Computed values

Within r2SCAN, Li substituting for Cu in Sc5Fe2Cu (Fmmm) (1 in 4) is found to have a substitution energy E_sub of 1.1 eV.